Computed values

crystal; space group; system; method; remark; result
MoRu4Al3; I4/mmm; (100) surface, 6.4 Å film; HISS; -; electronic density of states near the Fermi level (within about 0.2 eV) 0.401 states/eV per atom
monoclinic La₈AgCu₂(110); C2/m, #12; t_film = 5.0 Å; DFT (PBEsol); -; electronic density of states near the Fermi level (within about 0.2 eV) 1.842 states/eV per atom
trigonal Ca₂MnO₃; P3̄m1, #164; In_Mn defect, substitution level 1/4; HSE06 hybrid DFT; doubtful: the moment doesn't fit the electron count, so bands are partly filled on this k-mesh; "calculated largest energy gap near the Fermi level 2.365 eV; calculated ε(lowest unoccupied) − ε(highest occupied) 0.000 eV; cell spin magnetic moment 14.25 μB; largest local magnetic moment (spin contribution) 4.579 μB"
orthorhombic SnSiGe₂C₄; I2₁2₁2₁, #24; -; r2SCAN meta-GGA; -; volume 12 Å³/atom
PtGaAl4; I41/amd; (110) surface, 6.3 Å film; DFT (PBEsol); -; E_surf 1.3 J/m²
tetragonal Ta₃Mo₅; I4/mmm, #139; -; r2SCAN meta-GGA; -; electronic density of states near the Fermi level (within about 0.2 eV) 0.499 states/eV per atom
triclinic Hf₂ZrSn₂Se₁₀; P1̄, #2; -; rVV10; -; electronic density of states near the Fermi level (within about 0.4 eV) 0.310 states/eV per atom
rhombohedral La₃Ag₂Al₇; R3̄m, #166; -; PET-OMAD-S (machine-learned potential); -; volume 20 Å³/atom
alpha-ThSi2-type CaSi₂; -; La_Ca defect, substitution level 1/10; r2SCAN+SOC; doubtful: it includes the strain energy of another functional's geometry; substitution energy -1.0 eV
cubic Zr₃N₄; -; Li_Zr defect, substitution level 1/12; r2SCAN meta-GGA; doubtful; "cell spin magnetic moment 0.264 μB; largest local magnetic moment (spin contribution) 0.053 μB"
Cs2SrSnGeSe4; Cm; -; r2SCAN meta-GGA; -; "calculated density 4.656 g cm⁻³; mean NN distance 2.878 angstrom; unit cell dimension a 18.12 angstrom; lattice parameter b 4.188 angstrom; cell parameter along the c axis 9.109 angstrom; lattice parameter β (conventional cell) 117.3 °"
hexagonal Ti₆SnSb₂(101̄0); P6̄2m, #189; t_film = 18.6 Å; DFT (PBEsol); -; vacuum work function 4.0 eV